{"formula": "initially bare TiN(100) surface with N replaced by 2 O (11.2 per nm²)", "case": "recoil ejection of Ti from the surface, Ti atom 0.44 Å below the topmost atom, with 5 Ti-O bonds to the surface, 11.6 eV recoil along the outward surface normal, 0.71 nm² cell, 0 K, single trajectory", "xc": "r2SCAN molecular dynamics", "E⊥(Ti) at t = 90.08 fs [eV]": 0.94, "E⊥(Ti) at t = 118.15 fs [eV]": 0.55, "E⊥(Ti) at t = 157.45 fs [eV]": 0.33}